Simulation summary

TiMo₄ in C2/m
functional: r2SCAN meta-GGA
minimum distance from Ti to its nearest neighbors: 2.711 Å
maximum first-shell Ti–neighbour separation r_max: 2.776 Å

TiNiAl₆ in C2/m
functional: r2SCAN meta-GGA
minimum distance from Ti to its nearest neighbors: 2.723 Å
maximum first-shell Ti–neighbour separation r_max: 2.832 Å

Ti₄SnS₁₀ in C2/m
functional: HSE06+D3
minimum distance from Ti to its nearest neighbors: 2.355 Å
maximum first-shell Ti–neighbour separation r_max: 2.523 Å

TiW2NiSi4 in Pm
functional: r2SCAN meta-GGA
minimum distance from Ti to its nearest neighbors: 2.548 Å
maximum first-shell Ti–neighbour separation r_max: 2.704 Å

ZrTi₂PtSi₄ in Pm
functional: r2SCAN meta-GGA
minimum distance from Ti to its nearest neighbors: 2.529 Å
maximum first-shell Ti–neighbour separation r_max: 2.809 Å

ordered Hf₀.₅Ti₀.₅Br₃ in P-31m, +3% biaxial strain in the (11-20) plane
functional: r²SCAN+D3(BJ)
remark: doubtful: the run may have ended in a false, metastable or unconverged electronic or spin state
minimum distance from Ti to its nearest neighbors: 2.621 Å
maximum first-shell Ti–neighbour separation r_max: 2.626 Å

Ti8CdCu3 in C2/m
functional: r2SCAN meta-GGA
minimum distance from Ti to its nearest neighbors: 2.696 Å
maximum first-shell Ti–neighbour separation r_max: 3.038 Å

Ti₃Co₇ in C2/m
functional: r2SCAN meta-GGA
minimum distance from Ti to its nearest neighbors: 2.387 Å
maximum first-shell Ti–neighbour separation r_max: 2.834 Å

TiMo₃N₄ in P2/m
functional: r2SCAN meta-GGA
minimum distance from Ti to its nearest neighbors: 2.135 Å
maximum first-shell Ti–neighbour separation r_max: 2.149 Å

Ti₅In₂ in C2/m
functional: r2SCAN meta-GGA
minimum distance from Ti to its nearest neighbors: 2.824 Å
maximum first-shell Ti–neighbour separation r_max: 3.218 Å

TaTiPtSe6 in Cm
functional: r²SCAN+rVV10
minimum distance from Ti to its nearest neighbors: 2.527 Å
maximum first-shell Ti–neighbour separation r_max: 2.629 Å

tetragonal BaTiO₃ in P4mm, +2.4% uniaxial strain along [110]
functional: DFT (PBEsol)
remark: doubtful
minimum distance from Ti to its nearest neighbors: 1.860 Å
maximum first-shell Ti–neighbour separation r_max: 2.128 Å

TiVRh in P2/c
functional: r2SCAN meta-GGA
minimum distance from Ti to its nearest neighbors: 2.540 Å
maximum first-shell Ti–neighbour separation r_max: 3.274 Å

VTiNbS6 in Cm
functional: rev-vdW-DF2
minimum distance from Ti to its nearest neighbors: 2.410 Å
maximum first-shell Ti–neighbour separation r_max: 2.484 Å